{"compound": "Cu2CdSiTe2Se2", "space_group": "C2", "method": "r2SCAN+rVV10", "density [g/cm³]": 5.72, "energy above competing phases [meV/atom]": 24, "cohesive energy [eV/atom]": 3.42}
{"compound": "LiCoAsO4", "space_group": "Pnma", "method": "r2SCAN+U", "density [g/cm³]": 4.45, "energy above competing phases [meV/atom]": 6}
{"compound": "YHf2Ru3", "space_group": "P4/mmm", "method": "GGA-PBEsol", "density [g/cm³]": 11.99, "energy above competing phases [meV/atom]": 0, "states at Fermi level [per eV per atom]": 0.31}
{"compound": "Sc4Ag3Zn", "space_group": "P4/mmm", "method": "r²SCAN", "density [g/cm³]": 6.04, "energy above competing phases [meV/atom]": -1, "states at Fermi level [per eV per atom]": 0.65}
{"compound": "MnFeCo2", "space_group": "P4/mmm", "method": "r²SCAN", "density [g/cm³]": 8.28, "energy above competing phases [meV/atom]": 15, "cohesive energy [eV/atom]": 4.53, "states at Fermi level [per eV per atom]": 0.31}
{"compound": "Fe5CoGe6", "space_group": "P2/m", "method": "r²SCAN", "density [g/cm³]": 7.40, "energy above competing phases [meV/atom]": 77, "cohesive energy [eV/atom]": 4.27, "states at Fermi level [per eV per atom]": 0.46}
{"compound": "YPt2Al", "space_group": "Fm-3m", "method": "r²SCAN", "density [g/cm³]": 11.74, "cohesive energy [eV/atom]": 5.80, "states at Fermi level [per eV per atom]": 0.435}
{"compound": "Li3VCl6", "space_group": "C2", "method": "r²SCAN", "density [g/cm³]": 2.36, "energy above competing phases [meV/atom]": 8, "cohesive energy [eV/atom]": 3.61}
{"compound": "ThCr2Si2-type SrCo2Si2", "space_group": "I4/mmm", "method": "r²SCAN", "density [g/cm³]": 5.24, "energy above competing phases [meV/atom]": -12, "states at Fermi level [per eV per atom]": 0.32}
{"compound": "Ba3Sr3As2N2", "space_group": "P63/mmc", "method": "r2SCAN+rVV10", "density [g/cm³]": 5.07, "energy above competing phases [meV/atom]": 26, "cohesive energy [eV/atom]": 3.90}
{"compound": "KAgZrTe3", "space_group": "Cmcm", "method": "r²SCAN", "density [g/cm³]": 5.54, "energy above competing phases [meV/atom]": 39, "cohesive energy [eV/atom]": 3.63}
{"compound": "SrMnTeO6", "space_group": "P312", "method": "r²SCAN", "density [g/cm³]": 5.02, "energy above competing phases [meV/atom]": -68, "cohesive energy [eV/atom]": 4.75}
{"compound": "AlPO4", "space_group": "I-4", "method": "r²SCAN", "density [g/cm³]": 2.21, "energy above competing phases [meV/atom]": 7, "cohesive energy [eV/atom]": 5.90, "measured": "AlPO4 (berlinite, P3121): density = 2.62 g/cm³ (calculated from X-ray cell)"}
{"compound": "LuMn6Sn6", "space_group": "P6/mmm", "method": "r²SCAN", "density [g/cm³]": 8.17, "energy above competing phases [meV/atom]": 1, "cohesive energy [eV/atom]": 3.49, "states at Fermi level [per eV per atom]": 0.51}
{"compound": "AgCuAl2Te4", "space_group": "I-4", "method": "r²SCAN", "density [g/cm³]": 5.26, "energy above competing phases [meV/atom]": 7, "cohesive energy [eV/atom]": 3.30}
{"compound": "Si3C", "space_group": "P-4m2", "method": "r²SCAN", "density [g/cm³]": 2.72, "energy above competing phases [meV/atom]": 412, "states at Fermi level [per eV per atom]": 0.07}
{"compound": "Sr2Cu2ZrSe5", "space_group": "C2/m", "method": "r²SCAN", "density [g/cm³]": 5.58, "energy above competing phases [meV/atom]": 7, "cohesive energy [eV/atom]": 4.45}
{"compound": "WMo", "space_group": "P4/nmm", "method": "r²SCAN", "density [g/cm³]": 14.74, "energy above competing phases [meV/atom]": 8, "cohesive energy [eV/atom]": 6.80, "states at Fermi level [per eV per atom]": 0.47}
{"compound": "Fe5Ir", "space_group": "P-3m1", "method": "r²SCAN", "density [g/cm³]": 10.55, "energy above competing phases [meV/atom]": 1, "cohesive energy [eV/atom]": 5.19, "states at Fermi level [per eV per atom]": 0.53}
{"compound": "Mn3Ga2Al", "space_group": "Cmmm", "method": "r²SCAN", "density [g/cm³]": 6.54, "energy above competing phases [meV/atom]": 0, "cohesive energy [eV/atom]": 3.43, "states at Fermi level [per eV per atom]": 0.34}
{"compound": "beta-Ta2H", "method": "r²SCAN", "density [g/cm³]": 15.58, "energy above competing phases [meV/atom]": -17, "cohesive energy [eV/atom]": 6.27, "states at Fermi level [per eV per atom]": 0.48}
{"compound": "BiRhTe", "space_group": "P2_13", "method": "r²SCAN", "density [g/cm³]": 10.31, "energy above competing phases [meV/atom]": -73, "cohesive energy [eV/atom]": 3.75, "measured": "BiRhTe (pyrite type): density = 10.61 g/cm³ (298 K, X-ray density)"}
{"compound": "Ba3Cd2Bi2Sb2", "space_group": "C2/m", "method": "r2SCAN+rVV10", "density [g/cm³]": 6.73, "energy above competing phases [meV/atom]": 1, "cohesive energy [eV/atom]": 3.12, "states at Fermi level [per eV per atom]": 0.15}
{"compound": "Tc2Si", "space_group": "Pnma", "method": "r²SCAN", "density [g/cm³]": 9.16, "energy above competing phases [meV/atom]": 189, "cohesive energy [eV/atom]": 5.97, "states at Fermi level [per eV per atom]": 0.89}